DFT results

Compound & System & Theory & Remark & log10 k_des (k_des in s⁻¹) for the gaseous product at 250 °C \\
\hline
amorphous SiO2 with 4.1 OH per 100 Å² of surface & reaction O-H* + GeH4 → O-GeH3* + H2, 1.45 nm² periodic slab, gas held at 10 Pa & transition-state theory on ωB97M-V//r2SCAN+rVV10 & not checked against measurements; one patch of a glass that a learned potential made; the slab has a lower form & 12.9 \\